Computed values

compound; space group; case; theory; remark; result
InGa₅Te₄; Cm, #8; -; r2SCAN; -; "average bond length from In to its 6 closest atoms 3.004 Å; average bond length from Ga to its 6 closest atoms 2.954 Å"
Tl₄ICl₃; Cm, #8; -; r2SCAN+rVV10; doubtful; harmonic average of the effective mass of holes over crystal directions 0.508 m_0
La₂TiNbGe₂; P4̄m2, #115; -; PET-OMat-S (machine-learned potential); -; atomic volume 24.2 A^3/atom
Zr₂C (dizirconium carbide); R3̄m, #166; -; r2SCAN; -; "elastic stiffness coefficient c13 56.14 GPa; elastic stiffness coefficient c33 208.3 GPa; elastic stiffness coefficient c44 38.52 GPa; ν_VRH 0.276; longitudinal acoustic velocity (polycrystalline average) 5.825 km s⁻¹; transverse elastic wave velocity in the polycrystal 3.240 km s⁻¹"
Lu₄N₃; I4/mmm, #139; -; PBEsol; -; atomic volume 15.0 A^3/atom
Hf3TiO8; I-42m; -; GLLB-SC; -; calculated smallest valence-to-conduction band gap at the same k-point 5.965 eV
Sr₃FeCu₂O₆; C2/m, #12; at the lattice parameters of Ca₃FeCu₂O₆; PET-OMat-S (machine-learned potential); without LO-TO splitting; highest phonon wavenumber at q = 0 (without LO–TO splitting) 577 cm-1
Pb₂HfTiSe₆; P1̄, #2; -; HSE06; -; harmonic average of the effective mass of holes over crystal directions 0.542 m_0
Hg₆S₂SeTe₃; P3m1, #156; -; M06-2X; -; calculated band gap 1.71 eV
scheelite LuNbO4; I41/a; +0.5% biaxial strain in the (001) plane; HSE12s; -; calculated smallest valence-to-conduction band gap at the same k-point 5.713 eV
Ba₄Zr₃PbO₁₂; Im3̄m, #229; -; HSE06; -; "unit-cell edge length a 8.416 Å; mass density 6.809 g/cm3; mean distance to the closest neighbouring atom 2.264 Å; distance from barium to the closest atom in its first coordination shell 2.976 Å; maximum first-shell Ba–neighbour separation r_max 2.976 Å"
SrYAg₂; P4/mmm, #123; at the lattice parameters of SrCaAg₂; PBEsol+SOC; doubtful: the average over energy may be far from the value at the Fermi level itself, and can even change the other way; average DOS within approximately ±0.2 eV of the Fermi level 0.861 states/eV per atom